Calculated properties

DFT (r2SCAN) run on monoclinic KInP2O7 in C2 finished: average electron effective mass = 0.59 m_e
GLLB-SC run on monoclinic Zn5HgSTe5 in Cm finished: average electron effective mass = 0.12 m_e
PW91 run on Zn2SSe in P3m1, +2% biaxial strain in the (0001) plane finished: average electron effective mass = 0.13 m_e
PBE+D3(BJ) run on trigonal HfSnSe4 in P-3m1, +0.8% biaxial strain parallel to (0001) (remark: doubtful: the gap is so narrow that the bands may be inverted) finished: average electron effective mass = 0.37 m_e